Simulation summary

We ran rev-vdW-DF2 on a single Rh adatom on Si(110), with one H on each top Si atom (including any reaction with the surface) (remark: the same calculation in r2SCAN+rVV10 missed its lab check; it reacts with the surface, and a lower structure may well be missing) and found that its energy released on adsorbing a free atom from vacuum (positive if exothermic) is 4.42 eV. When adsorbed Pt(CH$_2$CHCH$_2$)(CH$_2$CCH$_2$) on Pt(111) is calculated with r2SCAN+rVV10//rev-vdW-DF2 (remark: the same calculation in rev-vdW-DF2 missed its lab check), the reaction energy of formation from solid platinum, gaseous CH$_4$ and gaseous H$_2$ is 5.04 eV. We ran LDA on r2SCAN+rVV10 geometries on a shorted capacitor of tetragonal (P4mm) BaTiO3 (001) between Au(001) electrodes (16 cation planes thick, ending in TiO2 below and BaO above, fcc Au strained to fit the film, abrupt single-domain model, polarized toward the top interface, reached by spontaneous reversal from the opposite polarity) (remark: not checked against measurements; sensitive to the k-mesh; a band edge is near the Fermi level in r2SCAN+rVV10, so carriers may spill into the film) and found that its electric field in the film perpendicular to the interfaces (positive in the polarisation direction) is 0.5 MV/cm. We ran transition-state theory on HSE06-D3(BJ)//r2SCAN+rVV10 (no better than guessing on published processes) on the initial uptake of SiCl4 with no inhibitor on bare Si(100), with buckled dimers (p(2×2)) versus methylated amorphous SiO2 (a model of SiOCH), with 2.8 Si-CH3 and 1.4 OH per nm² (precursor at 10 Pa) (remark: r2SCAN+rVV10 missed its lab check on sticking probabilities; first steps on ideal surfaces, not a film's selectivity; one patch of a glass that a learned potential made; the slab may have a lower form; this approach missed its lab check on selectivity; uptake on bare Si may be too low) and found that its Δlog₁₀(uptake rate) at 400 °C (bare Si minus SiOCH) is 6.2, its Δlog₁₀(uptake rate) at 500 °C (bare Si minus SiOCH) is 5.6 and its Δlog₁₀(uptake rate) at 600 °C (bare Si minus SiOCH) is 5.0. When interstitial N next to interstitial N in 4H-SiC (P63mc) (4H polytype, charge 0, on the C site with 4 Si at 1.89 Å, atom: Si with 2 N at 1.65 to 1.70 Å and 2 C at 1.79 to 1.82 Å, 1.7 Å from the defect) is calculated with r2SCAN ΔSCF (remark: such values missed their lab check; the frozen core may make Si's shifts 10 to 20% too large), the Si 2p core-level shift relative to the same site in the perfect crystal is -0.23 eV, the Si 2p BE shift referenced to the mean over Si sites in the pristine host is -0.21 eV, the initial-state component of the silicon 2p XPS chemical shift, referenced to the same crystallographic site in the defect-free host is -0.43 eV and the final-state relaxation contribution to the Si 2p BE shift from the perfect-lattice value at the same site is 0.20 eV. When AlI on Al/Ni-terminated NiAl(110) is calculated with detailed balance with unit sticking on r2SCAN+rVV10//rev-vdW-DF2 (remark: the same calculation in rev-vdW-DF2 missed its lab check on binding energies), the base-10 logarithm of the desorption rate constant in s⁻¹ at 200 °C is -14.4, the base-10 logarithm of the desorption rate constant in s⁻¹ at 300 °C is -9.1 and the base-10 logarithm of the desorption rate constant in s⁻¹ at 400 °C is -5.4. When a Hf atom (bonded to 6 O at 2.00 to 2.25 Å; bonded to the added O; 2.9 Å into the amorphous HfO2 from the electrode's outer plane) at interstitial O (2.0 Å into the amorphous HfO2 from the electrode's outer plane) in a stack of a-HfO$_2$/a-SiO$_2$ between TiN(001) electrodes with 1.7 extra O atoms per nm² is calculated with r2SCAN ΔSCF (remark: atoms' shifts narrowly missed their lab check; one small model of the interface; includes a wider rearrangement of the stack; atoms move off their sites; a final state screened by an electron from the metal, up to 1 eV under the poorly screened one; the oxide's binding energies are probably too high), the Hf 4f chemical shift with respect to HfF$_4$ vapour (solid's binding energy from the Fermi level, vapour's from the vacuum level) is -8.30 eV. We ran HSE on an O atom (bonded to 3 Hf at 1.99 to 2.25 Å; 1.5 Å into the amorphous HfO2 from the interface) in a stack of HfO$_2$ on gallium-terminated (001) GaAs (remark: one small model of the interface) and found that its O IAO charge (ground state) is -0.77 e. We ran PBEsol + Boltzmann transport on D513 Cu2Al3(11-20) with one adsorbed Cl atom per cell (142 Å² surface cell) (remark: the same calculation in r2SCAN missed its lab check on pure metals; a wider cell would probably scatter more) and found that its 1 - p (0 for a specular surface) is 0.384, its ⟨Δρ·d⟩ per surface, average over current directions, thick film is 10.35 μΩ cm nm, its one surface's contribution to (ρ − ρ$_0$)d in a thick film with current along [0001] is 13.72 μΩ cm nm, its one surface's contribution to (ρ − ρ$_0$)d in a thick film with current along [1$\bar{1}$00] is 6.93 μΩ cm nm, its σ$_{diff}$ per defect is 15.3 Å² and its Δ(ρt) relative to the clean surface, per defect per nm² is 4.13 μΩ cm nm. When an In atom (bonded to 6 O; 3.66 Å from the defect) at an O vacancy (charge 0; the missing O was bonded to 3 In; nearest metals In at 1.9 Å, In at 2.4 Å, In at 3.1 Å, In at 3.7 Å and In at 3.8 Å) in In$_2$O$_3$ in the amorphous phase is calculated with r²SCAN (remark: such values missed their lab check, which had only other elements; a learned potential made the glass; the structure isn't a minimum in HSE06; it may ionize in a larger cell; includes a lasting rearrangement of the glass), the ¹¹⁵In C_Q is -153 MHz and the quadrupole asymmetry parameter η is 0.72. We ran DFT-LDA on wz-Al$_{0.75}$Sc$_{0.25}$N:Zn,Zr with 8.33% Zn and 8.33% Zr as percentages of all cation sites (stress-free, one quasi-random Al28Sc12Zr4Zn4N48 cell) (remark: the same calculation in r2SCAN+rVV10 missed its lab check) and found that its kt² is 26.3 %. When Cl on C's site in C (Fd-3m) (charge +2, 1 unpaired electron) is calculated with HSE (remark: from a small supercell, whose images affect the defect strongly; the force constants are rough), the Cl–C stretching force constant for the 3 nearest C neighbors is 11.2 eV/Å² and the k$_{stretch}$(Cl–C) for the 4th nearest C is 13.6 eV/Å². We ran r²SCAN on a free-standing [10$\bar{1}$0] NW (diameter 0.46 nm) of tungsten carbide (WC) (P$\bar{6}$m2) (8 atoms per repeat, as W4C4) (remark: partly reconstructed from the ideal cut) and found that its broadened density of states at the Fermi level (E$_F$ in the band gap) is 0.000 states/(eV atom). We ran GGA-PBEsol on Sn-doped antipolar orthorhombic Pbca ZrO$_2$ with 18.8% of the cation sites occupied by Sn (stress-free, one quasi-random Zr26Sn6O64 cell) (remark: not checked against measurements) and found that its total energy difference with respect to the polar Pca2_1 polymorph is -5.2 meV per formula unit. We ran harmonic transition-state theory on r2SCAN+rVV10//rev-vdW-DF2 on the elementary step CH$_3$CH(CH$_2$)CH$_3$* → CH$_3$C(CH$_2$)CH$_3$* + H* at the Al/Sc-terminated (111) surface of Al$_3$Sc (remark: the same calculation in rev-vdW-DF2 missed its lab check on barriers) and found that its log10 of the forward rate constant in s⁻¹ at 200 °C is 7.0, its log10 of the forward rate constant in s⁻¹ at 300 °C is 8.1, its log10 of the forward rate constant in s⁻¹ at 400 °C is 9.0 and its log10 of the backward rate constant in site⁻¹ s⁻¹ at 300 °C and unit coverages is 7.7. We ran PBE0-D3(BJ)//ωB97X-D3(BJ) on the gas-phase dissociative ionization e⁻ + S(OH)(OEt) → S(OH) + OEt⁺ (rearranged) + 2 e⁻ (remark: not checked against measurements) and found that its thermochemical threshold at 0 K is 8.98 eV. When gaseous WO(OH) (name: hydroxooxotungsten) is calculated with ωB97X-D3(BJ), the ZPE is 0.423 eV. We ran G0W0 from r2SCAN + r2SCAN relaxation energies on the N$_\text{i}$ defect in rhombohedral aluminum fluoride (remark: a lower state may be missing; the host's gap may be too narrow; not converged with the cell's size; not checked against measurements) and found that its (0/−1) defect level above the top of the valence band is 9.11 eV. We ran PW6B95-D3(BJ)//ωB97X-D3(BJ) on the reactant complex of the gas-phase ligand exchange HfCl4 + SiH3N(CH3)2 → Hf(N(CH3)2)Cl3 + SiH3Cl (singlet) (remark: not checked against measurements) and found that its ΔH_298 with respect to the isolated reactants is -75.5 kJ/mol. When an added nitrogen atom in amorphous MoN (mean over cells) is calculated with r²SCAN (remark: not checked against measurements; the glass itself settled at a saddle, which makes this unsure; a most stable site has a host atom moved to another place, and a lower one may have been missed; one hop may have a higher saddle; the chain of hops may not join up in DFT; leaves out a cell with no converged saddle; exchange with the host's own atoms wasn't searched, and may be easier; a learned potential made the glass), the zero-point correction to the activation energy of diffusion is -0.01 eV. When CH$_3$CCH(a) → CH$_2$CCH(a) + H(a) on the Mo(110) facet is calculated with rev-vdW-DF2 (remark: this method missed its lab check), the reaction barrier measured from the adsorbed reactant is 0.67 eV and the energy of the activated complex relative to the reactant in the gas phase is -3.36 eV. When the reaction Ru(cymene)(chd)* + O* → Ru(cyclo[CH2CHCHCHCHCH])(cymene)* + OH* on Ru(0001) (chd: 1,3-cyclohexadiene, cymene: p-cymene) is calculated with optB88-vdW//rev-vdW-DF2 (remark: the same calculation in rev-vdW-DF2 missed its lab check), the activation energy relative to the separately adsorbed reactants is 1.70 eV. We ran r²SCAN on a Ga atom (neighbours O at 1.79, 1.83, 1.84 and 1.91 Å; nearest metal Ga at 3.03 Å) in a-In–Ga–Zn–O with cation ratio In:Ga:Zn = 1:3:6 (defect-free, quenched sample 3) (remark: not checked against measurements; a learned potential made the glass) and found that its initial-state Ga 1s binding energy relative to the average for gallium in the defect-free film is -0.14 eV. When the Cr$_\text{i}$ defect in gallium nitride (GaN) is calculated with r2SCAN with HSE06 band edges (remark: a lower state may be missing; an unsure finite-size correction), the ZPL (h⁺ capture at q = +2) is 1.63 eV, the lattice relaxation energy for hole capture by the +2 charge state is 0.69 eV, the mean phonon energy ħω for hole capture at q = +2 is 67 meV, the S (Huang–Rhys, lower bound) for h⁺ capture at q = +2 is 10.3, the classical hole capture barrier (q = +2) is 0.32 eV and the emission linewidth at 300 K for hole capture by the +2 charge state is 0.55 eV. When gaseous NiCl2(NMe3)⁻ (doublet, anion of: dichloro(trimethylamine)nickel) is calculated with ωB97X-D3(BJ), the ZPE is 3.406 eV. When Cl-doped Janus 2H-MoSSe monolayer, Cl on the S sublattice, free-standing is calculated with HSE (remark: such values missed their lab check), the (+1/0) defect level above the top of the valence band is 1.36 eV, the (+1/0) defect level below the bottom of the conduction band is 0.75 eV, the vacuum-aligned ε(+1/0) is -4.71 eV, the (0/−1) defect level above the top of the valence band is 2.15 eV, the (0/−1) defect level below the bottom of the conduction band is -0.05 eV and the vacuum-aligned ε(0/-1) is -3.92 eV. We ran r²SCAN on P42/nmc tetragonal HfO$_2$, In on 18.8% of cation sites, compensating O vacancies on 4.69% of O sites (stress-free, one quasi-random Hf26In6O61 cell) (remark: not checked against measurements; the tetragonal cell is distorted, and is tetragonal only on average) and found that its average high-frequency dielectric constant ε$_∞$ is 4.64. When an O atom (bonded to 3 In and 1 Ga; 2.49 Å from the defect) at interstitial H (charge -1; as H on metal; nearest metals Zn at 1.6 Å, In at 1.8 Å, In at 3.0 Å, Ga at 3.2 Å and In at 3.2 Å) in a-In–Ga–Zn–O with cation ratio In:Ga:Zn = 4:1:1 is calculated with r²SCAN (remark: such values missed their lab check; a learned potential made the glass; usually not the lowest form at this charge), the nuclear quadrupole coupling constant C_Q of ¹⁷O is 2.43 MHz and the quadrupole asymmetry parameter η is 0.66. When a Si atom (bonded to 3 N at 1.79 to 2.07 Å; 3.5 Å from the defect's centre; 6.2 Å into the amorphous Si3N4 from the interface) at an N vacancy (charge -3; 4.6 Å into the amorphous Si3N4 from the interface) in a stack of SiO$_2$-on-Si$_3$N$_4$ structure is calculated with HSE06 ΔSCF (remark: atoms' shifts narrowly missed their lab check; one small model of the interface; atoms move off their sites; the frozen core made Si's shifts 12% too large in test molecules; not converged with the cell's size), the silicon 2p binding energy minus its average over the interior of the amorphous Si$_3$N$_4$ lacking the defect is -3.20 eV. When SiH$_3$Cl-adsorbed hydroxylated m-HfO$_2$ ($\bar{1}$11) surface, 2.3 bridging and 2.3 terminal OH groups/nm² (coverage 0.76 per nm², reacted: split into SiH3 (on Hf and O) and Cl (on Hf), 1 Si-Cl bond opened) is calculated with HSE06-D3//r2SCAN+rVV10 (remark: not checked against measurements; other products may be lower), the energy change on reactive adsorption of the gas-phase molecule (negative if exothermic) is -1.99 eV. We ran B2GP-PLYP-D3(BJ)//ωB97X-D3(BJ) on the gas-phase ion-pair formation e⁻ + GeHMe → GeMe⁺ + H⁻ + e⁻ (remark: not checked against measurements) and found that its thermochemical threshold at 0 K is 9.26 eV. When an O atom (bonded to 3 Ga at 1.88 to 1.96 Å) in Ga$_2$O$_3$ in the amorphous phase (defect-free, quenched sample 3) is calculated with LAK on r2SCAN geometries (remark: such values missed their lab check; a learned potential made the glass), the nuclear quadrupole coupling constant C_Q of ¹⁷O is 5.71 MHz.